DFT results

With r²SCAN+rVV10, we obtain for Li<sub>2</sub>ZnSiTe<sub>4</sub> (I-42m, No. 121) a mean atomic volume of 28 Å^3/atom. With r2SCAN meta-GGA, we obtain for BaAg<sub>2</sub>S<sub>2</sub> (P-3m1, No. 164) a ΔE<sub>f</sub> of -1.1 eV/atom. Calculations on CuInSnTe4 (I-4) with r²SCAN+rVV10 yield a ΔE<sub>f</sub> of -0.3 eV/atom. Calculations on Sn<sub>2</sub>(BF<sub>4</sub>)F<sub>3</sub> (P3m1, No. 156) with HSE06 hybrid DFT yield a theoretical band gap of 5.1 eV. With HSE06 hybrid DFT, we obtain for InGaTeO6 (P312) a theoretical band gap of 3.5 eV. With the Bethe-Salpeter equation (on r²SCAN's bands), we obtain for AgMgCl3 (R-3) a total oscillator strength per unit volume of the lowest-energy bright exciton of 0.98 per nm³, an energy of the lowest singlet exciton relative to the lowest triplet of 537.2 meV, a first bright exciton's oscillator strength in its most strongly absorbed polarisation of 1.5 per nm³, an E<sub>b</sub>^BSE (lowest singlet exciton) of 0.897 eV, an energy of the first bright exciton relative to the lowest singlet exciton of 52 meV and an offset above S<sub>1</sub> of the lowest singlet exciton that is not optically dark of 52 meV. With r²SCAN+rVV10, we obtain for MgAgAs-type ScAuSn an electron effective mass for density of states calculations of 1.50 m0, an effective electron mass m<sub>n</sub>* in the direction of lowest mass of 0.53 m0, a heaviest principal electron mass of 0.53 m0, an energy separation to the next conduction band at the CBM of 1.24 eV, a density of states effective mass of holes m<sub>dh</sub> of 1.92 m0 and a m<sub>h</sub>* along the lightest direction of 0.50 m0. With rev-vdW-DF2, we obtain for ScOCl (Pmmn) a theoretical band gap of 4.2 eV.